First-principles data

CsNa2TaSe4 (I-42m)
functional: GGA-PBEsol
volumetric mass density: 4.340 g/cm^3
nearest-neighbor distance averaged over all atoms: 2.681 angstrom
a-axis length: 7.556 angstrom
cell parameter along the c axis: 9.057 angstrom
average Se nearest-neighbor distance: 2.400 angstrom

Sr3TaNbO8 (R3m)
functional: HSE
volumetric mass density: 5.354 g/cm^3
nearest-neighbor distance averaged over all atoms: 1.982 angstrom
a-axis length: 5.976 angstrom
cell parameter along the c axis: 20.00 angstrom
average bond length from Ta to its 4 closest atoms: 1.847 angstrom
average bond length from Nb to its 4 closest atoms: 1.837 angstrom

intermetallic Hf4Ag3PdCu4 (#107)
functional: GGA-PBEsol
volumetric mass density: 11.99 g/cm^3
nearest-neighbor distance averaged over all atoms: 2.732 angstrom
a-axis length: 4.762 angstrom
cell parameter along the c axis: 17.07 angstrom
average bond length from Pd to its 10 closest atoms: 2.788 angstrom
average bond length from Ag to its 10 closest atoms: 2.811 angstrom

intermetallic Cr4FeAl6 (#71)
functional: GGA-PBEsol
remark: not the ground state
volumetric mass density: 4.633 g/cm^3
nearest-neighbor distance averaged over all atoms: 2.504 angstrom
a-axis length: 4.168 angstrom
lattice parameter b: 5.991 angstrom
cell parameter along the c axis: 12.22 angstrom
average bond length from Fe to its 8 closest atoms: 2.557 angstrom

Rb3Tl3Cl2Br4 (#8)
functional: HSE
volumetric mass density: 4.503 g/cm^3
nearest-neighbor distance averaged over all atoms: 3.337 angstrom
a-axis length: 24.85 angstrom
lattice parameter b: 4.785 angstrom
cell parameter along the c axis: 8.285 angstrom
β (conventional cell): 109.4 °

intermetallic La4Pd3Rh (#8)
functional: r²SCAN
volumetric mass density: 8.103 g/cm^3
nearest-neighbor distance averaged over all atoms: 2.966 angstrom
a-axis length: 7.924 angstrom
lattice parameter b: 9.157 angstrom
cell parameter along the c axis: 5.898 angstrom
β (conventional cell): 110.6 °

Ca4Ga8SnGe3 (I4/mmm)
functional: r²SCAN
volumetric mass density: 5.302 g/cm^3
nearest-neighbor distance averaged over all atoms: 2.933 angstrom
a-axis length: 8.660 angstrom
cell parameter along the c axis: 8.808 angstrom
average bond length from Sn to its 12 closest atoms: 3.164 angstrom
average bond length from Ge to its 12 closest atoms: 3.053 angstrom

Cu8In6Sn6Bi3Sb (#6)
functional: r²SCAN
volumetric mass density: 8.180 g/cm^3
nearest-neighbor distance averaged over all atoms: 2.745 angstrom
a-axis length: 7.785 angstrom
lattice parameter b: 4.487 angstrom
cell parameter along the c axis: 15.65 angstrom
β (conventional cell): 99.39 °

CsK2InBr4 (I4/mmm)
functional: HSE
volumetric mass density: 3.287 g/cm^3
nearest-neighbor distance averaged over all atoms: 3.368 angstrom
a-axis length: 6.900 angstrom
cell parameter along the c axis: 13.70 angstrom
average bond length from K to its 6 closest atoms: 3.444 angstrom
average bond length from Cs to its 6 closest atoms: 3.494 angstrom

lithium erbium sulfide LiErS2 (#166)
functional: GGA-PBEsol
volumetric mass density: 5.152 g/cm^3
nearest-neighbor distance averaged over all atoms: 2.677 angstrom
separation of the closest pair of atoms: 2.674 angstrom

K2Ba2Hg2BiSb (#115)
functional: HSE
volumetric mass density: 6.091 g/cm^3
nearest-neighbor distance averaged over all atoms: 3.626 angstrom
average bond length from Bi to its 8 closest atoms: 3.648 angstrom
average bond length from Sb to its 8 closest atoms: 3.621 angstrom

molybdenum tungsten boride MoWB (#127)
functional: r²SCAN
volumetric mass density: 13.18 g/cm^3
nearest-neighbor distance averaged over all atoms: 2.368 angstrom
a-axis length: 5.546 angstrom
cell parameter along the c axis: 4.761 angstrom
average bond length from Mo to its 15 closest atoms: 2.760 angstrom